First-principles data

formula, case, functional, remark, segregation energy from the ninth atomic layer to the top atomic layer (a covered site) (negative if favourable) [eV], segregation energy from the ninth atomic layer to the top atomic layer (a threefold site next to one anion) (negative if favourable) [eV], segregation energy from the ninth atomic layer to the third atomic layer (negative if favourable) [eV], segregation energy from the ninth atomic layer to the fifth atomic layer (negative if favourable) [eV], segregation energy from the ninth atomic layer to the seventh atomic layer (negative if favourable) [eV]
H-terminated InP(001)-(2×2), "neutral N atom on P's site, one H on each dimer, 1.39 nm² cell", RPBE//r²SCAN+rVV10, r2SCAN+rVV10 missed its lab check, -0.72, -0.28, -0.48, -0.03, -0.10